Calculated properties

crystal & case & theory & remark & ΔE$_B$(O 1s, initial state) with respect to the pristine-film O average [eV] & O 1s binding energy shift in the initial-state approximation, relative to the same atom without the defect [eV] \\
\hline
amorphous In-Zn oxide (In:Zn = 2:1) & O atom (bonded to 2 In and 2 Zn; 3.13 Å from the defect) at an O vacancy holding two H (charge 0; as two H on metals; the missing O was bonded to 4 In; nearest metals In at 1.9 Å, In at 2.1 Å, In at 2.4 Å, In at 2.6 Å and In at 3.4 Å) & r2SCAN meta-GGA & not checked against measurements; a learned potential made the glass; with the core hole its sign may differ & -0.34 & 0.03 \\
amorphous In-Ga-Zn oxide (In:Ga:Zn = 2:3:1) & O atom (bonded to 3 In and 1 Ga; to 2 In and 1 Ga without the defect; 2.48 Å from the defect) at an O vacancy holding one H (charge -1; as H on metal; the missing O was bonded to 1 In, 2 Ga and 1 Zn; nearest metals Ga at 1.6 Å, Ga at 1.8 Å, Zn at 2.5 Å, In at 2.8 Å and Ga at 3.3 Å) & r2SCAN meta-GGA & not checked against measurements; a learned potential made the glass; metals trap two of the electrons, and in HSE06 such forms are almost never as stable as charge +1; without the cell's charged background, about 0.2 eV higher per unit of positive charge; with the core hole its sign may differ & -0.05 & -0.40 \\
a-GaZnO (Ga:Zn = 5:1) & O atom (bonded to 2 Ga and 1 Zn; 3.25 Å from the defect) at interstitial H (charge +1; as a hydroxyl; nearest metals Ga at 2.5 Å, Ga at 2.6 Å, Ga at 2.6 Å, Ga at 2.7 Å and Ga at 3.3 Å) & r2SCAN meta-GGA & not checked against measurements; a learned potential made the glass; includes a lasting rearrangement of the glass; without the cell's charged background, about 0.2 eV higher per unit of positive charge; with the core hole its sign may differ & 0.20 & 0.21 \\
a-GaZnO (Ga:Zn = 1:1) & O atom (bonded to 3 Ga; 2.76 Å from the defect) at an O vacancy (charge 0; the missing O was bonded to 1 Ga and 2 Zn; nearest metals Ga at 1.4 Å, Zn at 1.5 Å, Zn at 1.8 Å, Ga at 3.3 Å and Ga at 3.4 Å) & r2SCAN meta-GGA & not checked against measurements; a learned potential made the glass; with the core hole its sign may differ & 0.12 & -0.09 \\
a-InZnO (In:Zn = 1:2) & O atom (bonded to 1 In and 3 Zn; 2.63 Å from the defect) at an O vacancy with one H 2.9 Å away (charge -1; as H on metal; the missing O was bonded to 4 Zn; the metals nearest to the vacant site are Zn at 1.5 Å, Zn at 1.6 Å, Zn at 1.8 Å, Zn at 2.3 Å and Zn at 3.2 Å) & r2SCAN meta-GGA & not checked against measurements; a learned potential made the glass; it may ionize in a larger cell; metals trap two of the electrons, and in HSE06 such forms are almost never as stable as charge +1; without the cell's charged background, about 0.2 eV higher per unit of positive charge; with the core hole its sign may differ & -0.05 & -0.07 \\
amorphous In-Ga-Zn oxide (In:Ga:Zn = 1:4:1) & O atom (bonded to 2 Ga and 1 Zn; 3.09 Å from the defect) at interstitial H (charge -1; as H on metal; nearest metals Ga at 1.6 Å, Zn at 1.8 Å, Ga at 2.8 Å, Ga at 2.9 Å and Ga at 3.0 Å) & r2SCAN meta-GGA & not checked against measurements; a learned potential made the glass; usually not the lowest form at this charge; without the cell's charged background, about 0.2 eV higher per unit of positive charge; with the core hole its sign may differ & -0.46 & -0.06 \\
amorphous mixed oxide of indium, gallium and zinc in the atomic proportions 1:3:6 & O atom (bonded to 2 Ga and 1 Zn; 3.71 Å from the defect) at an O vacancy (charge +2; the missing O was bonded to 1 Ga and 3 Zn; nearest metals Zn at 2.2 Å, Ga at 2.3 Å, Zn at 2.5 Å, Zn at 2.6 Å and Ga at 3.1 Å) & r2SCAN meta-GGA & not checked against measurements; a learned potential made the glass; includes a lasting rearrangement of the glass; without the cell's charged background, about 0.2 eV higher per unit of positive charge; with the core hole its sign may differ & -0.18 & -0.41 \\
a-GaZnO (Ga:Zn = 2:1) & O atom (bonded to 2 Ga and 1 Zn; 3.67 Å from the defect) at interstitial H (charge -1; as a hydroxyl; nearest metals Ga at 2.4 Å, Ga at 2.5 Å, Ga at 2.6 Å, Ga at 2.8 Å and Zn at 3.0 Å) & r2SCAN meta-GGA & not checked against measurements; a learned potential made the glass; metals trap two of the electrons; includes a lasting rearrangement of the glass; without the cell's charged background, about 0.2 eV higher per unit of positive charge; with the core hole its sign may differ & 0.16 & -0.05 \\
a-InGaO (In:Ga = 1:5) & O atom (bonded to 3 Ga; 3.66 Å from the defect) at interstitial H (charge -1; as a hydroxyl; nearest metals Ga at 2.6 Å, In at 2.7 Å, Ga at 2.8 Å, Ga at 3.1 Å and Ga at 3.2 Å) & r2SCAN meta-GGA & not checked against measurements; a learned potential made the glass; metals trap two of the electrons, and in HSE06 such forms are almost never as stable as charge +1; includes a lasting rearrangement of the glass; without the cell's charged background, about 0.2 eV higher per unit of positive charge; with the core hole its sign may differ & -0.02 & 0.03 \\
a-InGaO (In:Ga = 1:2) & O atom (bonded to 3 Ga; 2.70 Å from the defect) at an O vacancy holding one H (charge +1; as H on metal; the missing O was bonded to 1 In and 3 Ga; nearest metals Ga at 1.9 Å, Ga at 1.9 Å, Ga at 2.4 Å, In at 2.7 Å and Ga at 3.2 Å) & r2SCAN meta-GGA & not checked against measurements; a learned potential made the glass; without the cell's charged background, about 0.2 eV higher per unit of positive charge; with the core hole its sign may differ & 0.52 & 0.12 \\
amorphous In-Zn oxide (In:Zn = 1:5) & O atom (bonded to 4 Zn; 3.41 Å from the defect) (the lower in shift of 2 such) at interstitial H (charge +1; as a hydroxyl; nearest metals Zn at 2.2 Å, Zn at 2.4 Å, Zn at 2.6 Å, Zn at 2.7 Å and In at 2.8 Å) & r2SCAN meta-GGA & not checked against measurements; a learned potential made the glass; without the cell's charged background, about 0.2 eV higher per unit of positive charge; with the core hole its sign may differ & -0.41 & -0.04 \\
amorphous Ga$_2$O$_3$ & O atom (bonded to 3 Ga; 3.64 Å from the defect) at interstitial H (charge +1; as a hydroxyl; nearest metals Ga at 2.4 Å, Ga at 2.5 Å, Ga at 2.5 Å, Ga at 2.6 Å and Ga at 3.0 Å) & r2SCAN meta-GGA & not checked against measurements; a learned potential made the glass; without the cell's charged background, about 0.2 eV higher per unit of positive charge; with the core hole its sign may differ & -0.16 & 0.18 \\